* α-cristobalite SiO2(101) with 4.9 single silanols per nm², C atom (in C2H6InO3; bonded to 3 H and In) of the adsorbed product of the step O-InMe2* + O3 → O-InMe(OOOMe)* (earlier: InMe3 binds at O-H and loses Me as CH4), coverage 0.61 per nm²: r²SCAN ΔSCF on r²SCAN+rVV10 geometries (remark: its lab check passed, but had no case like this; the product may have lower forms) C 1s core-electron binding energy (CEBE) from the adsorbate-free substrate's vacuum level on a scale anchored to one measured line 289.90 eV